{"formula": "Mn2As2O7", "sg": "C2/m", "case": "(110) surface, 5.2 Å film", "xc": "GGA-PBEsol", "remark": "not the ground state", "specific surface energy [J m⁻²]": 0.53}
{"formula": "CoPt4Pd", "sg": "P4/mmm", "xc": "GGA-PBEsol", "volume [Å^3/atom]": 14.2}